FeScSb in P6₃mc, no. 186 by PBEsol → average DOS within approximately ±0.2 eV of the Fermi level 0.903 states/eV per atom, spin polarisation near the Fermi level -45.25 %, largest local magnetic moment (spin contribution) 1.511 Bohr magnetons, magnetocrystalline anisotropy energy (positive for an easy axis) 0.108 meV atom⁻¹, uniaxial magnetocrystalline anisotropy constant K_u (positive for easy axis) 0.980 MJ/m³, μ_orb of the most magnetic element 0.075 Bohr magnetons
AlPd₂Nb in P6₃/mmc, no. 194, in the HfPd₂Al lattice by MS-B86bl → average DOS within approximately ±0.2 eV of the Fermi level 0.750 states/eV per atom
Sn₄Au in I4₁/a, no. 88 by LDA → average DOS within approximately ±0.2 eV of the Fermi level 0.507 states/eV per atom
TaVCo2 in P21/m, at 8 GPa by PBEsol → average DOS within approximately ±0.2 eV of the Fermi level 0.793 states/eV per atom
Au₂Nb in P6/mmm, no. 191, (11-20)-plane biaxial strain: -4.5% by LDA → average DOS within approximately ±0.2 eV of the Fermi level 0.326 states/eV per atom
Hf2GaAl3 in R-3m by HSE03 (remark: doubtful) → average DOS within approximately ±0.2 eV of the Fermi level 0.207 states/eV per atom
Cr₃Ge in Fm-3m, no. 225 by LDA → average DOS within approximately ±0.2 eV of the Fermi level 1.033 states/eV per atom, mean Fermi speed 2.817 10⁵ m/s, largest local magnetic moment (spin contribution) 0.000 Bohr magnetons, spin polarisation near the Fermi level -61.04 %
CoGaF₆ in R-3, no. 148 by PBEsol → average DOS within approximately ±0.2 eV of the Fermi level 0.750 states/eV per atom, spin polarisation near the Fermi level -100 %, largest local magnetic moment (spin contribution) 3.114 Bohr magnetons
BiYLa₃Sb₃ in Amm2, no. 38 by PBEsol → average DOS within approximately ±0.2 eV of the Fermi level 0.151 states/eV per atom
β′-RuTa by TM → average DOS within approximately ±0.2 eV of the Fermi level 0.982 states/eV per atom, mean Fermi speed 4.847 10⁵ m/s
CoMo in R-3m, no. 166 by r2SCAN (remark: not the ground state) → average DOS within approximately ±0.2 eV of the Fermi level 0.821 states/eV per atom, mean Fermi speed 5.075 10⁵ m/s, spin polarisation near the Fermi level -2.98 %, largest local magnetic moment (spin contribution) 1.701 Bohr magnetons
ScP in P-6m2, -3% uniaxial strain along [11-20] by rSCAN → average DOS within approximately ±0.2 eV of the Fermi level 0.084 states/eV per atom
Zr2GaB in R-3m by optB88-vdW → average DOS within approximately ±0.2 eV of the Fermi level 0.494 states/eV per atom, mean Fermi speed 4.417 10⁵ m/s
Ni₃Rh₂ in I4/mmm, no. 139 by PBEsol (remark: doubtful) → average DOS within approximately ±0.2 eV of the Fermi level 1.924 states/eV per atom
PdTa₂Si₂ in P4/mbm, no. 127 by LDA → average DOS within approximately ±0.2 eV of the Fermi level 0.508 states/eV per atom
CoIn2Si2 in C2/m by TM → average DOS within approximately ±0.2 eV of the Fermi level 0.487 states/eV per atom
full-Heusler Fe₂MnSi, (001)-plane biaxial strain: -1% by PBEsol → average DOS within approximately ±0.2 eV of the Fermi level 0.943 states/eV per atom, mean Fermi speed 1.360 10⁵ m/s, spin polarisation near the Fermi level 97.60 %, largest local magnetic moment (spin contribution) 2.405 Bohr magnetons, magnetocrystalline anisotropy energy (positive for an easy axis) -0.005 meV atom⁻¹, uniaxial magnetocrystalline anisotropy constant K_u (positive for easy axis) -0.078 MJ/m³
InAl₂Ru₅ in Cmmm, no. 65, in the Ni₅Al₂In lattice by r2SCAN → average DOS within approximately ±0.2 eV of the Fermi level 0.975 states/eV per atom
ZrLaN₂ in R-3m, no. 166, (0001)-plane biaxial strain: +1.5% by r2SCAN → average DOS within approximately ±0.2 eV of the Fermi level 0.263 states/eV per atom, mean Fermi speed 7.537 10⁵ m/s, strain energy E_s 6.115 meV atom⁻¹, average in-plane stress (tensile positive) 4.572 GPa
CuRhMg₂O₆ in R3, no. 146, +3% [11-20] uniaxial strain by v2-sregTM (remark: doubtful: the average over energy may be far from the value at the Fermi level itself, and can even change the other way) → average DOS within approximately ±0.2 eV of the Fermi level 0.594 states/eV per atom
AlTa₅ in C2/m, no. 12, under 3 GPa pressure by r2SCAN+SOC → average DOS within approximately ±0.2 eV of the Fermi level 0.766 states/eV per atom
B1 ZrN by LDA → average DOS within approximately ±0.2 eV of the Fermi level 0.315 states/eV per atom, mean Fermi speed 10.70 10⁵ m/s
CoFe₃N₄ in P-43m, no. 215, (001)-plane biaxial strain: +1% by r2SCAN → average DOS within approximately ±0.2 eV of the Fermi level 0.440 states/eV per atom, strain energy E_s 1.756 meV atom⁻¹, average in-plane stress (tensile positive) 3.073 GPa
TiTa₂Ge in Cmcm, no. 63 by r2SCAN → average DOS within approximately ±0.2 eV of the Fermi level 0.678 states/eV per atom, G_Hill 56.11 GPa, Young's modulus E in the Hill approximation 152.5 GPa, isotropic Poisson ratio (VRH) 0.359, longitudinal sound speed in the polycrystalline material 4.593 km s⁻¹, transverse wave speed c_T in a polycrystalline solid 2.155 km s⁻¹